DFT results

[SevenNet-0 (machine-learned potential)] AgCuHgSnTe₄ [I4̄, No. 82], +1.5% uniaxial deformation along [100]: strain energy per atom = 0.391 meV atom⁻¹, uniaxial tensile stress (negative in compression) = 0.252 GPa
[MACE-MPA-0 (machine-learned potential)] Li₃CeSb₂ [P3̄m1, No. 164], +2.4% shear, axes [112̄0] and [11̄00]: strain energy per atom = 1.357 meV atom⁻¹, shear component of the stress tensor = 0.813 GPa
[PET-MAD-S 1.6 (machine-learned potential)] Sn9Si2C [P3m1], -0.8% uniaxial strain along [1-100]: strain energy per atom = 0.286 meV atom⁻¹, uniaxial tensile stress (negative in compression) = -0.426 GPa
[GGA-PBEsol] K₂CuAuCl₆ [I4/mmm, No. 139], +0.5% (001) biaxial strain: strain energy per atom = 0.048 meV atom⁻¹, mean in-plane normal stress in the tension-positive convention = 0.309 GPa
[GFN1-xTB (tight binding)] GaAl₄BP₆ [Cm, No. 8], +2% uniaxial deformation along [010]: strain energy per atom = 2.601 meV atom⁻¹, uniaxial tensile stress (negative in compression) = 2.066 GPa
[GGA-PBEsol] Ir2Rh4Al3Ga3 [Pmmm], +2.4% uniaxial strain along [100]: strain energy per atom = 2.978 meV atom⁻¹, uniaxial tensile stress (negative in compression) = 2.330 GPa
[HISS] Co7Ni5 [Pmm2], +1% uniaxial strain along [001] (remark: doubtful): strain energy per atom = -31.55 meV atom⁻¹, uniaxial tensile stress (negative in compression) = 2.153 GPa
[r2SCAN meta-GGA] Cd₂AuZn₃ [R3̄m, No. 166], (0001) biaxial strain, ε∥ = +2%, ε⊥ = 0 (remark: doubtful): strain energy per atom = 6.493 meV atom⁻¹
[EAM (force field)] Ti₂PdNi₃Al₂ [P3m1, No. 156], +1% uniaxial deformation along [11̄00]: strain energy per atom = 0.137 meV atom⁻¹, uniaxial tensile stress (negative in compression) = 0.231 GPa
[EAM (force field)] Co2Pd6Ni [Fmmm], -0.75% biaxial strain in the (001) plane: strain energy per atom = 0.840 meV atom⁻¹, mean in-plane normal stress in the tension-positive convention = -1.336 GPa
[r2SCAN-L] cubic potassium tantalum oxide, -1% (110) biaxial strain: strain energy per atom = 3.765 meV atom⁻¹, mean in-plane normal stress in the tension-positive convention = -4.257 GPa
[r2SCAN meta-GGA] Cu₄Zr₂Te₅S [Cm, No. 8], +1.5% (001) biaxial strain: strain energy per atom = 3.070 meV atom⁻¹, mean in-plane normal stress in the tension-positive convention = 1.401 GPa
[GFN1-xTB (tight binding)] IrRu₇ [Fm3̄m, No. 225], +1.5% shear, axes [110] and [001]: strain energy per atom = 1.839 meV atom⁻¹, shear component of the stress tensor = 2.852 GPa
[r2SCAN+D3(BJ)] TaW₃Se₈ [Pmm2, No. 25], -0.8% (010) biaxial strain: strain energy per atom = 1.958 meV atom⁻¹, mean in-plane normal stress in the tension-positive convention = -1.902 GPa
[PET-OMAD-S+D3(BJ) (machine-learned potential)] CaZrSeO₆ [P312, No. 149], (112̄0) biaxial strain, ε∥ = +1.6%, ε⊥ = 0: strain energy per atom = 4.471 meV atom⁻¹, mean in-plane normal stress in the tension-positive convention = 3.430 GPa
[PET-OMAD-S (machine-learned potential)] MgCdTe2 [Amm2], +2% uniaxial strain along [010]: strain energy per atom = 1.061 meV atom⁻¹, uniaxial tensile stress (negative in compression) = 0.482 GPa
[PET-OMat-S (machine-learned potential)] Au6Sn5 [C2/c], +0.75% biaxial strain in the (001) plane: strain energy per atom = 0.435 meV atom⁻¹, mean in-plane normal stress in the tension-positive convention = 0.390 GPa
[SevenNet-l3i5+D3(BJ) (machine-learned potential)] Hf₂SnS₄Se₂ [P3m1, No. 156], +0.75% (0001) biaxial strain: strain energy per atom = 1.155 meV atom⁻¹, mean in-plane normal stress in the tension-positive convention = 1.062 GPa
[r2SCAN meta-GGA] Si₄GeSn₃ [P3m1, No. 156], -0.8% (0001) biaxial strain: strain energy per atom = 1.727 meV atom⁻¹, mean in-plane normal stress in the tension-positive convention = -1.296 GPa
[EAM (force field)] W₅Mo₇ [P2/m, No. 10], (001) biaxial strain, ε∥ = +2%, ε⊥ = 0: strain energy per atom = 25.45 meV atom⁻¹, mean in-plane normal stress in the tension-positive convention = 12.35 GPa
[optPBE-vdW] Hg₃Zn₂S₅ [R3m, No. 160], -1% (112̄0) biaxial strain: strain energy per atom = 1.449 meV atom⁻¹, mean in-plane normal stress in the tension-positive convention = -0.872 GPa
[MACE-MPA-0 (machine-learned potential)] Pt3CuGe6 [R-3m], +3% uniaxial strain along [0001], other dimensions held: strain energy per atom = 8.928 meV atom⁻¹, uniaxial tensile stress (negative in compression) = 5.051 GPa
[r2SCAN meta-GGA] MgSiO3 [Pbca], +3% shear strain between [010] and [001]: strain energy per atom = 2.389 meV atom⁻¹, shear component of the stress tensor = 2.453 GPa
[GFN1-xTB (tight binding)] Ge₃Sn₃Si₂ [Cm, No. 8], (001) biaxial strain, ε∥ = +1.5%, ε⊥ = 0: strain energy per atom = 5.495 meV atom⁻¹, mean in-plane normal stress in the tension-positive convention = 2.151 GPa